Computed values

Ba₃SbAs (P2₁/c, No. 14)
functional: r2SCAN+rVV10 shifted to the HSE06 gap
calculated excess of the optical onset over the energy gap: 0.13 eV
lowest photon energy with direct absorption coefficient α_dir ≥ 10 μm⁻¹: 1.77 eV
absorption coefficient at 589 nm from direct transitions: 29 per μm
ideal solar cell efficiency η (thickness L = 0.5 μm, direct absorption): 28.9 %

In₂Te₅(II)
functional: r²SCAN
r²SCAN bandgap excluding SOC: 1.03 eV

UZnBa₂Se₅ (Cmc2₁, No. 36)
functional: r2SCAN+rVV10
energy above the convex hull: 0.0 meV per atom
cohesion energy: 4.65 eV/atom
calculated density: 6.18 g/cm³
SOC-corrected formation energy: -1.802 eV/atom

Al₄CuRh₂ (P4/mmm, No. 123)
functional: r²SCAN
interband imaginary permittivity ε″ at 0.5 eV: 55
interband imaginary permittivity ε″ at 0.75 eV: 49
interband imaginary permittivity ε″ at 1 eV: 19
interband imaginary permittivity ε″ at 1.25 eV: 9.8
interband imaginary permittivity ε″ at 1.5 eV: 5.6
interband imaginary permittivity ε″ at 2 eV: 3.4

Ag₂SbF₈ (C2/m, No. 12)
functional: r2SCAN+rVV10
volume dependence of the magnetic moment, ∂ln m/∂ln V: 0.15
hydrostatic bulk modulus: 44.3 GPa

CsCl-type USb
functional: r2SCAN+rVV10
fraction of incident sunlight absorbed by an opaque specimen: 49 %
VLT (10 nm film): 23 %
mean imaginary part of the interband dielectric function from 800 to 2500 nm: 26

TlKCs₂Cl₄ (P2/m, No. 10)
functional: r2SCAN+rVV10
avg. Bader charge (Cs): 0.85 e
avg. Bader charge (K): 0.86 e
avg. Bader charge (Tl): 0.72 e
avg. Bader charge (Cl): -0.82 e

Ga₂La₄O₉ cuspidine
functional: r²SCAN
G-modulus: 49.2 GPa
modulus of elasticity in tension: 129 GPa
Poisson's ratio: 0.31
calculated density: 5.68 g/cm³
hydrostatic bulk modulus: 115 GPa
universal anisotropy index (5G_V/GR + KV/KR − 6): 0.07

In₂Ca₃P₄ (Pnnm, No. 58)
functional: r²SCAN
r²SCAN bandgap excluding SOC: 1.15 eV

AlRh₆Ti₅ (Immm, No. 71)
functional: r²SCAN
intraband plasma frequency: 3.48 eV
Fermi velocity vF (rms): 3.22 ×10⁵ m/s
interconnect figure of merit ρλ: 14.7 ×10⁻¹⁶ Ω m²
smallest intraband plasma frequency: 2.05 eV
ħω_p (max): 4.95 eV
ρλ product along the best axis: 8.06 ×10⁻¹⁶ Ω m²

Sn₃Mg₆Ba₂ (P6̄2m, No. 189)
functional: r²SCAN
⟨V_Bader⟩(Ba): 30.5 Å3
⟨V_Bader⟩(Mg): 12.4 Å3
⟨V_Bader⟩(Sn): 59.1 Å3

GaInNi (F4̄3m, No. 216)
functional: r²SCAN
unscreened intraband plasma energy: 8.03 eV
lowest plasmon energy ħω_pl: 13.57 eV
localised surface plasmon Q factor (−ε1/ε2) for 633 nm light: 0.31
fraction of incident sunlight absorbed by an opaque specimen: 29 %
VLT (10 nm film): 32 %
mean imaginary part of the interband dielectric function from 800 to 2500 nm: 14

Co₂CuF₆ (P4₂/mnm, No. 136)
functional: r2SCAN+U
occupation n_3d per Cu atom: 9.1
occupied Cu 3d band center relative to the valence band maximum: -2.15 eV
occupation n_3d per Co atom: 7.1
occupied Co 3d band center relative to the valence band maximum: -2.59 eV
occupation n_2p per F atom: 5.7
occupied F 2p band center relative to the valence band maximum: -4.63 eV

IrTiY (P4/nmm, No. 129)
functional: r²SCAN
ρλ product along the least favorable axis: 14.3 ×10⁻¹⁶ Ω m²

AgBaF₆ (P1̄, No. 2)
functional: HSE
magnitude of the largest Ag magnetic moment within atomic spheres: 0.38 μ_B
magnitude of the largest F magnetic moment within atomic spheres: 0.23 μ_B

C₁₀H₂₄Mn₂O₁₄ (P1̄, No. 2)
functional: r2SCAN+rVV10
C11: 75.1 GPa
C12: 24.0 GPa
C13: 19.5 GPa
C22: 72.5 GPa
C23: 13.5 GPa
C33: 24.9 GPa

SrCa2Te3 (Immm)
functional: r2SCAN shifted to the HSE06 gap + spin-orbit coupling
refractive index extrapolated to infinite wavelength: 2.39
high-frequency dielectric constant ε∞: 5.72
real part of the complex refractive index at 589 nm: 2.57
Δn(λ → ∞): 0.002
birefringence at a wavelength of 589 nm: 0.003
lowest photon energy with direct absorption coefficient α_dir ≥ 1 μm⁻¹: 3.07 eV

Tl₂Cs₃Te₄ (C2/c, No. 15)
functional: r2SCAN+rVV10
Tl 6s projected DOS at the Fermi level (states/eV per Tl atom): 0.33
Tl 6p projected DOS at the Fermi level (states/eV per Tl atom): 0.078
Te 5s projected DOS at the Fermi level (states/eV per Te atom): 0.017
Te 5p projected DOS at the Fermi level (states/eV per Te atom): 0.47

Cu₂SrS₂ (I4₁/amd, No. 141)
functional: r2SCAN + spin-orbit coupling
hole-band spin splitting: 0.00 meV
coefficient α of the SOC-induced valence-band spin splitting: 0.00 eV Å
energy separation of the spin-split conduction bands: 0.00 meV
CB spin-splitting coefficient α: 0.00 eV Å

UAg₂Y₂S₆ (C2/m, No. 12)
functional: r²SCAN
formation energy per atom: -1.62 eV/atom

CuAsO3 (R-3)
functional: r²SCAN
reflectance (λ = 450 nm): 18 %
reflectance (λ = 550 nm): 22 %
reflectance (λ = 633 nm): 19 %
reflectance (λ = 650 nm): 19 %

Rh₂Mg₅Y (Immm, No. 71)
functional: r²SCAN
C44: 9.7 GPa
C55: 37.8 GPa
C66: 45.4 GPa

Au₈Cu₂Ni (C2/m, No. 12)
functional: r²SCAN
volume per atom: 15.9 A^3/atom

NiZr₂N (Cmcm, No. 63)
functional: r²SCAN
abs(CQ) for N: 1.09 MHz
frequency of the uppermost N NQR line: 0.847 MHz